{"compound": "Mg₄TeS₃", "space_group": "Pmn2₁", "method": "DFT-r2SCAN", "shear modulus μ [GPa]": 18, "modulus of elasticity [GPa]": 49}
{"compound": "ZnLa₃O₆", "space_group": "Cmc2₁", "method": "DFT-r2SCAN", "shear modulus μ [GPa]": 37, "modulus of elasticity [GPa]": 99}